{"formula": "tin monoxide (SnO)", "case": "free-standing 2D crystal", "xc": "HSEsol", "computed lowest direct band-gap energy E_dir [eV]": 4.005}
{"formula": "ordered Sn0.75Ge0.25O", "sg": "P21, no. 4", "xc": "HSE06@PBE", "computed lowest direct band-gap energy E_dir [eV]": 2.222}